Computed values

When tetragonal In2Se5 (I4/m, tetragonal) is calculated with vdW-DF-cx, the directionally averaged hole effective mass (harmonic mean) is 0.458 m_0. We ran vdW-DF2 on LaY2LuO6 (P3m1) and found that its directionally averaged hole effective mass (harmonic mean) is 1.408 m_0. We ran r2SCAN on orthorhombic PdRb2F2Cl2 (Pmm2, orthorhombic) (remark: doubtful) and found that its directionally averaged hole effective mass (harmonic mean) is 2.334 m_0. When BaSr2La3N3O3 (Cm) is calculated with PBEsol (remark: doubtful: it relaxed to a cell whose proportions differ from the given one's by over 8%), the directionally averaged hole effective mass (harmonic mean) is 1.168 m_0, the arithmetic mean of the Voigt and Reuss shear moduli is 33.11 GPa, the Young's modulus (Voigt–Reuss–Hill average) is 89.44 GPa, the max. Γ phonon freq. (computed cell) is 454.9 cm⁻¹, the mixing enthalpy with respect to R3m BaLaNO and R3m SrLaNO is 2.980 meV atom⁻¹ and the Hill-averaged Poisson ratio is 0.350.